{"formula": "Bi2S3", "sg": "R-3c", "case": "electrons", "xc": "r2SCAN with spin–orbit coupling", "remark": "The undoped crystal's own electrons and holes change the coefficient by 10 μV/K or more up to 10¹⁸ per cm³ at 600 K and up to 10¹⁹ at 900 K, and the second set's often at heavier doping and lower temperature too. Those values, of which some even have their sign reversed, hang on the gap, and on giving electrons and holes the same relaxation time. r2SCAN usually makes a gap too narrow. HSE06 gives these bands a gap of 0.86 eV", "300 K Seebeck coefficient when doped to 1e+18 carriers per cubic centimeter [μV/K]": -616, "300 K Seebeck coefficient when doped to 1e+19 carriers per cubic centimeter [μV/K]": -418, "300 K Seebeck coefficient when doped to 1e+20 carriers per cubic centimeter [μV/K]": -226, "300 K Seebeck coefficient when doped to 1e+21 carriers per cubic centimeter [μV/K]": -71}